Q: What does r²SCAN give for Zr on La's site next to a vacancy of O in hexagonal La2O3 in P-3m1 (charge +3, on the O site with 4 La at 2.37 to 2.45 Å)?
A: The average Bader charge of 3 O atoms 1.9 Å from the defect center is -1.38 e, the average Bader charge of 3 O atoms 3.1 Å from the defect center is -1.41 e, the net Bader charge of one lanthanum atom located 3.1 Å from the centre of the defect is 2.08 e, the average Bader charge of 2 La atoms 3.2 Å from the defect center is 2.08 e, the average Bader charge of 3 O atoms 3.9 Å from the defect center is -1.43 e and the average Bader charge of 2 La atoms 4.0 Å from the defect center is 2.10 e.